Simulation summary

At the CCSD(T)//ωB97X-D3(BJ) level, the MnOF + F⁺ + 2e⁻ channel in the electron ionization of gas-phase MnOF₂ (remark: not checked against measurements; some of this molecule's thresholds have a large triples correction; spin-contaminated) shows a thermochemical threshold energy at 0 K of 21.59 eV.

According to rev-vdW-DF2, SiH₃F(a) → SiH₂F(a) + H(a) on the Mo(111) facet (remark: not checked against measurements) has a reaction energy (each species adsorbed separately) of -1.56 eV.

At the r2SCAN level, the O–O complex (Oᵢ–Oᵢ) in c-indium(III) oxide (charge 0, C1 symmetry, local vibrational mode: the 2nd highest of 2, mainly a stretch of O-O) shows a share of the mode's kinetic energy (on an O 1.49 Å from the defect's O) of 0.50, a share of the mode's kinetic energy (on the other of the defect's two O) of 0.48 and an angle of the motion from a ⟨111⟩ direction (for the other of the defect's two O) of 18 degrees.

According to r2SCAN-D4//ωB97X-D3(BJ), the gas-phase dissociative electron attachment e⁻ + GeOBr → GeO⁻ + Br (remark: not checked against measurements) has a thermochemical threshold energy at 0 K of 0.83 eV.